Calculated properties

crystal & symmetry & system & theory & remark & result \\
\hline
monoclinic Ag2InGaGeO6 & C2, monoclinic & - & r2SCAN & - & density 6.297 g/cm3; average nearest-neighbor distance ⟨dNN⟩ 1.978 angstrom; unit-cell edge length a 5.259 angstrom; lattice parameter b 9.144 angstrom; c-axis lattice parameter 6.324 angstrom; β angle of the conventional unit cell 99.42 degrees \\
monoclinic Na2UO3 & C2/m, monoclinic & - & vdW-DF2 & - & total magnetic moment per atom 0.33 μB per atom \\
Na2CoS2 & Ibam & As substituting for S, 1 in 12 & PBEsol+DMFT & - & max. long-lived d moment (PM state) 1.871 μ_B; largest unscreened (instantaneous) d-shell local moment 2.078 μ_B \\
rhombohedral BaRh2Sb(10-10) slab & R-3m, rhombohedral & 5.2 Å thick layer & r2SCAN & - & near-Fermi-level density of states (DOS, window half-width ≈ 0.2 eV) 0.787 states/eV per atom \\
orthorhombic SrPdO3 & Cmcm, orthorhombic & - & LDA & - & V/N 11.7 Å^3/atom \\
BeCu2Br4 & I-42m & (100) surface, 5.6 Å film & r2SCAN+SOC & doubtful: it includes the strain energy of another functional's geometry & surface formation energy 0.14 J m⁻² \\
tetragonal Ba2Ag4SnGe3 & P-4m2, tetragonal & - & HSE06 & - & near-Fermi-level density of states (DOS, window half-width ≈ 0.4 eV) 0.422 states/eV per atom \\
tetragonal MgSc2Hf(1 1 0) slab & P4/mmm, tetragonal & 11.3 Å thick layer & PBEsol & - & near-Fermi-level density of states (DOS, window half-width ≈ 0.2 eV) 1.426 states/eV per atom \\
tetragonal Li2MnSnSe4 & I-4, tetragonal & - & PBEsol & - & max. atomic spin moment ms 4.134 μ_B \\
Ta6Mo & - & (10-11) film, about 8 Å thick ({653} on the underlying cubic axes), with Nb for the outermost Ta & HSE12s & - & theoretical bandgap 0.00 eV \\
MgLaCu2 & P63/mmc & (10-10) surface, 7.9 Å film & r2SCAN & - & work function Φ 3.02 eV \\
tetragonal Hf2NbGa(1 1 0) slab & P4/mmm, tetragonal & 12.1 Å thick layer & HISS & - & work function Φ 4.55 eV \\
monoclinic LiPbBr3 & P21/m, monoclinic & sodium atom occupying a lithium lattice site, 1-in-6 replacement & DD-RSH-CAM & - & theoretical widest band gap in the vicinity of the Fermi level 4.987 eV; theoretical ε(lowest unoccupied) − ε(highest occupied) 4.987 eV \\
cubic InSnBi & F-43m, cubic & magnesium atom occupying an indium lattice site, 1-in-8 replacement & r2SCAN & - & near-Fermi-level density of states (DOS, window half-width ≈ 0.4 eV) 0.441 states/eV per atom \\
hexagonal Hf6VAs2(10-10) slab & P-62m, hexagonal & 6.4 Å thick layer & PET-MAD-S 1.6 (machine-learned potential) & - & surface formation energy 1.74 J m⁻² \\
monoclinic PbZr3O7 & P21/m, monoclinic & - & DD-RSH-CAM & - & theoretical widest band gap in the vicinity of the Fermi level 5.062 eV; theoretical ε(lowest unoccupied) − ε(highest occupied) 5.062 eV \\